Computed values

DFT (LDA) run on orthorhombic SrCaIr2O6 [Amm2, orthorhombic], (1+1) SL finished: computed electronic band gap = 0.00 eV
ωB97X run on monoclinic Ge2HfZrO6 [Pm, monoclinic], (1+1) SL finished: computed electronic band gap = 9.44 eV